Simulation summary

| crystal | space group | case | method | result |
|---|---|---|---|---|
| hexagonal perovskite Ba3MgSb2O9 | - | - | r2SCAN+rVV10 | net magnetic moment μ 0.0 μ_B/atom |
| Fe5SiB2 | I4/mcm | (114) facet | r²SCAN | surface energy per unit area 2.5 J/m^2 |
| TbNb2N4 | Cmcm | - | r²SCAN | bulk modulus B0 257 GPa |
| Cd4ZnS5 | R3m | - | HSE06 with spin-orbit coupling where it matters, averaged at 300 K | avg. mh* at the HSE06 level 1.13 m_e |
| Sc3Sb2S | Immm | - | r²SCAN | volume 23 Å^3/atom |
| HfZrO4 | P21/c | - | r²SCAN | high-frequency relative permittivity 4.52; lowest Γ-point optical vibrational wavenumber 92 cm^-1; maximum phonon frequency ω_max at Γ (with NAC) 790 cm^-1 |
| copper metagermanate | P21/c | - | r2SCAN+U+rVV10 | E_form -1.4 eV atom⁻¹ |
| V3PdCu | I4mm | - | r²SCAN | bulk modulus B0 159 GPa |